Crystal; Symmetry; System; Functional; Computed band gap [eV]
PbCdSn2Se4; P2/m; +1.6% biaxial strain in the (001) plane; DFT (r2SCAN); 0.00
L12 TiPd₃; -; +2% (001) biaxial strain, out-of-plane dimension fixed; r²SCAN-L; 0.00
Ni₂AuSi; P4/mmm; -; HISS; 0.00
MgScZnGa; Pmmm; -; r²SCAN+SOC; 0.00
TaPd; P4/nmm; -1.6% [100] uniaxial strain; SCAN; 0.00
MgZnSe2; P-4m2; -; hybrid DFT (HSE06); 2.92
Zr3In2Ga; P4/mmm; -; LDA+SOC; 0.00
ZrV2C2; R-3m; on the lattice of TaV2C2; DFT (PBEsol); 0.00
Cd3HgSTe3; Pm; at 3 GPa; r²SCANh; 1.15
AlPS₂Se₂; P1; -; hybrid DFT (HSE06); 2.76
IrBiSe; P213; on the lattice of IrBiS; hybrid DFT (HSE06); 1.40
SrO2; Pa-3; -; HLE16; 3.98